Simulation summary

According to PBEsol, GaAl3Te4 [I422, #97] (under an applied pressure of 1.5 GPa) has a relative volume change of -4.223 %. According to HSE06@PBE, α-cristobalite SiO2 [P41212] has a computed bandgap energy of 7.44 eV. Experiment gives SiO2 (phase not stated) a band gap of 9.0 eV (indirect).